Simulation summary

| Compound | Symmetry | Functional | Remark | Result |
|---|---|---|---|---|
| Zn3MgSe4 | No. 156 | GLLB-SC | - | directional harmonic mean hole mass ⟨1/mh*⟩⁻¹ 0.371 m_0 |
| MoBaSe4 | No. 88 | DFT (PBEsol) | - | directional harmonic mean hole mass ⟨1/mh*⟩⁻¹ 0.793 m_0 |
| Ga2Te4S | No. 12 | HSE06+D3(BJ) | - | directional harmonic mean hole mass ⟨1/mh*⟩⁻¹ 0.207 m_0; G_VRH 19.95 GPa; E_VRH 48.72 GPa; highest Γ-point phonon frequency of the simulation cell 268.4 cm-1; isotropic Poisson ratio (VRH) 0.221 |
| AuCaSrSb | No. 216 | N12 | doubtful: the gap is so narrow that the bands may be inverted | directional harmonic mean hole mass ⟨1/mh*⟩⁻¹ 0.093 m_0 |
| GaAgGeSe4 | No. 82 | DFT (PBEsol) | - | directional harmonic mean hole mass ⟨1/mh*⟩⁻¹ 0.247 m_0; G_VRH 19.85 GPa; E_VRH 50.33 GPa; c11 51.17 GPa; c12 22.93 GPa |
| GaAlSrSe4 | No. 40 | DFT (PBEsol) | doubtful | directional harmonic mean hole mass ⟨1/mh*⟩⁻¹ 0.665 m_0 |
| In2ZnCu2Se2S3 | No. 8 | r2SCAN meta-GGA | doubtful: the gap is so narrow that the bands may be inverted | directional harmonic mean hole mass ⟨1/mh*⟩⁻¹ 0.233 m_0 |
| CdSrNa2Cl6 | No. 225 | AK13 | - | directional harmonic mean hole mass ⟨1/mh*⟩⁻¹ 1.241 m_0 |